First-principles data

## CsAu(SO4)2 [P21/c]
r2SCAN shifted to the HSE06 gap results
direct-transition absorption onset at α = 1 × 10⁴ cm⁻¹: 3.51 eV
theoretical absorption onset energy minus bandgap: 0.09 eV
direct-transition absorption onset at α = 10 × 10⁴ cm⁻¹: 3.79 eV
direct contribution to the absorption coefficient at 589 nm: 0.00 per μm
ideal solar cell efficiency for a 0.5 μm thick absorber with direct absorption only: 1.3 %

## CuAu-ordered GaAlAs2 [P-4m2]
r2SCAN shifted to the HSE06 gap results
theoretical absorption onset energy minus bandgap: 0.11 eV
direct-transition absorption onset at α = 10 × 10⁴ cm⁻¹: 2.92 eV
direct contribution to the absorption coefficient at 589 nm: 2.4 per μm
ideal solar cell efficiency for a 0.5 μm thick absorber with direct absorption only: 21.5 %

## LaAgAl₄Ge₂ [No. 166]
r2SCAN results
real part ε_1 of the complex permittivity for 633 nm light: 13
imaginary part of the dielectric function at 633 nm: 23

## CrFeRu₂ [No. 123]
r2SCAN results
μ_0M_s: 0.16 T
spin polarisation at the Fermi level: -9 %

## Sc4Rh2PtSn [R-3m]
r2SCAN results
colour parameter L*: 64
CIELAB a*: 12
b* value: -4
CIELAB chroma C*: 13

## K₂CoI₄ [No. 11]
r2SCAN+U+rVV10 shifted to the HSE06 gap results
refractive index in the long-wavelength limit: 1.85
electronic dielectric constant: 3.44
refractive index n (λ = 589 nm): 1.91
long-wavelength Δn: 0.002
birefringence at 589 nm: 0.005
ν_d: 19

## InGa₄Al [No. 12]
r2SCAN results
width of the hyperbolic region: 0.00 eV
⟨ε_2^inter⟩ (800–2500 nm): 64

## Na₄AgCu₃F₁₂ [No. 204]
r2SCAN+U results
density of states at the Fermi level: 0.72 per eV per atom

## Tm₂Ru₃Ge₅ [No. 72]
r2SCAN results
mean Bader basin volume V_Bader of Tm: 15.3 Å³
mean Bader basin volume V_Bader of Ru: 18.9 Å³
mean Bader basin volume V_Bader of Ge: 17.0 Å³

## Ni₃TiS₄ [No. 215]
r2SCAN results
mean Bader charge on nickel atoms: 0.53 e
mean Bader charge on titanium atoms: 1.59 e
mean Bader charge on sulfur atoms: -0.79 e

## PuBr₃Cl [No. 74]
r2SCAN+rVV10 shifted to the HSE06 gap results
refractive index in the long-wavelength limit: 2.11
electronic dielectric constant: 4.47
refractive index n (λ = 589 nm): 2.34
long-wavelength Δn: 0.448
birefringence at 589 nm: 0.750
direct-transition absorption onset at α = 1 × 10⁴ cm⁻¹: 1.88 eV

## KNaO [No. 129]
r2SCAN shifted to the HSE06 gap results
direct-transition absorption onset at α = 1 × 10⁴ cm⁻¹: 3.95 eV
theoretical absorption onset energy minus bandgap: 0.12 eV
direct-transition absorption onset at α = 10 × 10⁴ cm⁻¹: 4.59 eV
direct contribution to the absorption coefficient at 589 nm: 0.00 per μm
ideal solar cell efficiency for a 0.5 μm thick absorber with direct absorption only: 0.0 %

## Ag₂ScGaSe₄ [No. 82]
r2SCAN+rVV10 results
Pugh's ratio B/G: 5.48
speed of longitudinal sound waves: 3.71 km/s
transverse wave speed c_T: 1.42 km/s
Debye sound velocity v_D: 1.61 km/s
Debye temperature θ_D: 162 K
minimal lattice thermal conductivity (k_min): 0.42 W/mK

## cobalt dioxide (CoO₂) [No. 12]
r2SCAN+U shifted to the HSE06 gap results
theoretical absorption onset energy minus bandgap: 0.22 eV
direct-transition absorption onset at α = 10 × 10⁴ cm⁻¹: 2.35 eV
direct contribution to the absorption coefficient at 589 nm: 0.00 per μm
ideal solar cell efficiency for a 0.5 μm thick absorber with direct absorption only: 14.2 %

## MnNi₃Zn₄ [No. 71]
r2SCAN results
ΔE_f: -0.20 eV/atom

## LiI2Br [P1]
r2SCAN+rVV10 shifted to the HSE06 gap results
real part of the refractive index at 589 nm with the electric field 31° off the a axis: 1.85
n (λ = 589 nm, E at 59° to b): 2.74
refractive index (589 nm, nearly ⊥ ab plane): 3.83